Simulation summary

PBE0-D3(BJ) gives gaseous SiMe3(NHEt) an electric dipole moment of 0.50 D, an ε_HOMO of -6.35 eV, a calculated HOMO/LUMO gap, ΔEH-L of 6.10 eV, a zero-point vibrational energy (ZPVE) of 507.8 kJ/mol, a S°_298 of 438 J/(mol K) and a harmonic ν̃ of the most intense IR band of 853 cm^-1. ωB97M-V//PBE0-D3(BJ) gives the gas-phase reaction HfCl(NMe2)3 → Hf(NMe2)3 + Cl (remark: not checked against measurements) a BDE at 298 K of 551.8 kJ/mol, a G(products) − G(reactants) at 298 K and 1 bar of 511 kJ/mol, a G(products) − G(reactants) at 500 K and 1 bar of 482 kJ/mol and a G(products) − G(reactants) at 700 K and 1 bar of 452 kJ/mol. r2SCAN + T-matrix and Boltzmann transport gives the point defect Sc_{C} in β-CSi (relaxed off-site Sc, interstitial–vacancy-like configuration, defect charge +1, excluding scattering by free electrons and holes) (remark: this method missed its lab check on dopants that give free carriers; the defect's scattering is probably a little low; may not be converged in the phonon mesh) a number density of defects degrading the 300 K lattice thermal conductivity by 10% of 2.6e+18 per cm³ and a number density of defects degrading the 300 K lattice thermal conductivity by 50% of 4.7e+19 per cm³. r2SCAN+rVV10 predicts that wurtzite ZnO doped with 16.7% Sr on the cation sites (no applied stress, one SQS realization with cell contents Zn40Sr8O48, uniformly poled (one domain)) (remark: not checked against measurements) has a piezoelectric tensor element e33 of 1.35 C m⁻², a piezoelectric tensor element e31 of -0.66 C m⁻², a piezoelectric tensor element e15 of -0.51 C m⁻² and an effective thin-film piezoelectric coefficient e31,f of -1.49 C m⁻². r2SCAN+rVV10 predicts that an unsupported w-AlN(0001) film (P6_3mc, 6 cation layers) (2×2 supercell, 2 OH⁻ adsorbed on the positive surface and as many H⁺ on the negative surface per 33 Å² cell) (remark: not checked against measurements) has an out-of-plane distance between metal-ion layers 1 and 2, numbered from the positively poled face of 2.552 angstrom, an out-of-plane distance between metal-ion layers 2 and 3, numbered from the positively poled face of 2.433 angstrom, an out-of-plane distance between metal-ion layers 3 and 4, numbered from the positively poled face of 2.442 angstrom, an out-of-plane distance between metal-ion layers 4 and 5, numbered from the positively poled face of 2.444 angstrom and an out-of-plane distance between metal-ion layers 5 and 6, numbered from the positively poled face of 2.432 angstrom. ωB97X-D3(BJ) predicts that the protonolysis reaction TaI5(g) + N2H4(g) → Ta(NH2NH)I4(g) + HI(g) has a ΔrS(298 K, 1 bar) of -6.1 J/(mol K) and a change in zero-point energy on reaction of -13.1 kJ/mol. DFT-r2SCAN predicts that an O atom (bonded to 2 In, 1 Ga and 1 Zn; 3.31 Å from the defect) at an O vacancy holding two H (charge 0; as two H on metals; the missing O was bonded to 1 In, 1 Ga and 1 Zn; nearest metals Ga at 1.8 Å, Zn at 2.2 Å, In at 2.3 Å, Zn at 2.8 Å and Ga at 3.6 Å) in amorphous form of InGaZnO4 (remark: such values missed their lab check; a learned potential made the glass; includes a lasting rearrangement of the glass) has an oxygen-17 quadrupolar coupling C_Q of 3.24 MHz and a η (EFG) of 0.65. PBEsol on r2SCAN geometries predicts that vacancy-assisted Ru migration in CW2 (P-31m, trigonal) (on the W sublattice, in a pair with one W vacancy) (remark: not checked against measurements) has an impurity–vacancy binding energy (positive if attractive) of 0.38 eV. rev-vdW-DF2 gives the cleavage of adsorbed CHCCCH into 2 surface-bound CHC fragments on the silicon-terminated (011) surface of IrSi (unit cell with b < a < c) (remark: not checked against measurements) a ΔEr (each adsorbed species calculated separately) of 0.58 eV. PBE0-D3(BJ)//ωB97X-D3(BJ) gives the Ru⁻ + C6H6 channel in DEA to Ru(C6H6) in the gas phase (remark: not checked against measurements; an atom's spin-orbit lowering may be too small) a thermochemical threshold at 0 K of 0.99 eV. ωB97X-D3(BJ) predicts that gaseous RuCpCl(CO)⁺ (doublet, cation of: carbonylchloro(cyclopentadienyl)ruthenium) has a shortest Ru–C bond length (central atom to ligand) of 2.009 angstrom, a longest centre–ligand distance r_max(Ru–C) of 2.214 angstrom, a r(Ru-Cl) of 2.185 angstrom, a bond angle ∠(C–Ru–Cl) of 103 degrees, an angle subtended at Ru by C and the cyclopentadienyl ring centre of 124 degrees and an angle subtended at Ru by Cl and the cyclopentadienyl ring centre of 134 degrees. r2SCAN+rVV10 predicts that the band of the symmetric Si-H stretch of SiH2 bonded to Cl and Si (one mode per cell) at the reacting site after the step SiH2Cl2(g) → SiH2Cl* + Cl* (at two bonded surface atoms (bare Si and bare Si)) on otherwise H-covered Si(110) (1.3 nm² cell) (remark: not checked against measurements; this method's intensities are noisy on Si and Ge, and weak ones by twofold or more; the product may have lower forms) has an out-of-plane IR intensity per cell of 1.9 km/mol. DFT-HSE06 predicts that Sb on Se's site in cristobalite-like GeSe2 (I-42d) (with the pure elements as reservoirs) (remark: not checked against measurements) has a formation energy with the Fermi level at midgap of 1.46 eV, a favoured charge state with the Fermi energy at the middle of the band gap of 0.00 e, a formation energy in the +1 charge state with the Fermi level at the valence band maximum of 0.62 eV, a formation energy in the 0 charge state with the Fermi level at the valence band maximum of 1.46 eV and a formation energy in the -1 charge state with the Fermi level at the valence band maximum of 3.14 eV. HSE06 (partly with r2SCAN force constants) + T-matrix predicts that the point defect Sb_{B} in BN (F-43m, cubic) (charge state +2) (remark: not checked against measurements; the defect's scattering is probably a little low; a weak resonance can come from the cell's size; from a small supercell, whose images affect the defect strongly) has a resonant frequency of phonon–defect scattering of 5.7 THz. HSE06 on r2SCAN geometries gives an In atom (bonded to 5 O at 2.11 to 2.17 Å) in In-Ga-Zn oxide (amorphous, 5:1:3 metal atomic ratio) (quenched, defect-free, sample ID 1) (remark: such values missed their lab check, which had only other elements; a learned potential made the glass) a ¹¹⁵In quadrupolar coupling constant C_Q of 144 MHz. r2SCAN+rVV10//rev-vdW-DF2 predicts that the reaction CCHCHCO* → CHCHC* + CO* on Ru(10-11) (remark: the same calculation in rev-vdW-DF2 missed its lab check) has an Ea from the adsorbed reactant of 0.84 eV.